DFT results

PW6B95-D3(BJ)//ωB97X-D3(BJ) run on intermediate of the gas-phase ligand exchange Ir(Me-amd)(CO)2 + Si2H6 → IrH(CO)2 + CH3NC(CH3)N(CH3)SiH2SiH3, singlet, whose only reacting bonds are the old Ir-N and the new Ir-H; Me-amd: N,N'-dimethylacetamidinate (remark: not checked against measurements) finished: enthalpy at 298 K relative to the separated reactants = -57.1 kJ/mol
r²SCAN-D4//ωB97X-D3(BJ) run on the product complex of the gas-phase ligand exchange GaH(C2H5)2 + AlH3 → GaH2(C2H5) + AlH2(C2H5), singlet (remark: not checked against measurements) finished: enthalpy at 298 K relative to the separated reactants = -150.9 kJ/mol
PW6B95-D3(BJ)//ωB97X-D3(BJ) run on the reactant complex of the gas-phase oxidative addition Ru(CH2CHCHCH2)(CO)2 + CH3CH2I → Ru(CH2CHCHCH2)(C2H5)I(CO)2, singlet (remark: not checked against measurements) finished: enthalpy at 298 K relative to the separated reactants = -82.6 kJ/mol
ωB97M-V//ωB97X-D3(BJ) run on reactant complex of the gas-phase ligand exchange AlH(CH3)2 + Si(CH3)3(N(CH3)2) → Al(N(CH3)2)(CH3)2 + SiH(CH3)3, singlet (remark: not checked against measurements) finished: enthalpy at 298 K relative to the separated reactants = -110.9 kJ/mol
ωB97M-V//ωB97X-D3(BJ) run on product complex of the gas-phase reaction CoCp(CO)2 + SiH(OSiH3)3 → CoH(CO)2 + Si(OSiH3)3(cyclo[CHCHCHCHCH]), singlet; second reactant: a molecular model of a hydride; surface modeled: silica (remark: not checked against measurements) finished: enthalpy at 298 K relative to the separated reactants = 67.8 kJ/mol
r²SCAN-D4//ωB97X-D3(BJ) run on the reactant complex of the gas-phase ligand exchange ScCp2Cl + Al(CH3)3 → Sc(CH3)Cp2 + Al(CH3)2Cl, singlet (remark: not checked against measurements) finished: enthalpy at 298 K relative to the separated reactants = -33.3 kJ/mol
PW6B95-D3(BJ)//ωB97X-D3(BJ) run on product complex of the gas-phase reaction CoCp2 + SiF(OSiH3)3 → CoCpF + Si(OSiH3)3(cyclo[CHCHCHCHCH]), doublet; second reactant: a molecular model of a fluoride; surface modeled: silica (remark: not checked against measurements) finished: enthalpy at 298 K relative to the separated reactants = 139.1 kJ/mol
PW6B95-D3(BJ)//ωB97X-D3(BJ) (ωB97X-V for some structures) run on product complex for the gas-phase ligand-exchange reaction WO(CH3)F3 + Al(CH3)3 → WO(CH3)2F2 + Al(CH3)2F, singlet (remark: not checked against measurements) finished: enthalpy at 298 K relative to the separated reactants = -174.7 kJ/mol
r²SCAN-D4//ωB97X-D3(BJ) run on the reactant complex of the gas-phase reaction Mo(MeCp)(CO)(NO) + Si(OH)(OSiH3)3 → MoH(OSi(OSiH3)3)(MeCp)(CO)(NO), singlet; second reactant: a molecular model of a lone silanol; surface modeled: silica (remark: not checked against measurements) finished: enthalpy at 298 K relative to the separated reactants = -170.4 kJ/mol
PBE0-D3(BJ)//ωB97X-D3(BJ) run on product complex for the gas-phase ligand-exchange reaction Nb(CH3)Cl4 + Al(CH3)3 → Nb(CH3)2Cl3 + Al(CH3)2Cl, singlet (remark: not checked against measurements) finished: enthalpy at 298 K relative to the separated reactants = -107.6 kJ/mol
PW6B95-D3(BJ)//ωB97X-D3(BJ) run on Hf(OH)3I···H2O precursor complex on the gas-phase protolysis pathway to Hf(OH)4 + HI, singlet (remark: not checked against measurements) finished: enthalpy at 298 K relative to the separated reactants = -54.4 kJ/mol
ωB97M-V//ωB97X-D3(BJ) run on the reactant complex of the gas-phase protolysis Nb(OH)3F2 + H2O → Nb(OH)4F + HF, singlet (remark: not checked against measurements) finished: enthalpy at 298 K relative to the separated reactants = -52.1 kJ/mol